## BaMnRhP₂ [I4̄m2]
PBEsol results
remark: without LO-TO splitting
highest zone-center phonon frequency: 403 cm⁻¹

## BaCoRhGe₂ [I4̄m2]
PET-OMat-S (machine-learned potential) results
remark: without LO-TO splitting
highest zone-center phonon frequency: 274 cm⁻¹

## Co₂Ag₂Cu [C2/m]
PET-OMat-S (machine-learned potential) results
remark: without LO-TO splitting
highest zone-center phonon frequency: 226 cm⁻¹

## Y5TeSe5 [C2/m]
SevenNet-0 (machine-learned potential) results
remark: without LO-TO splitting
highest zone-center phonon frequency: 222 cm⁻¹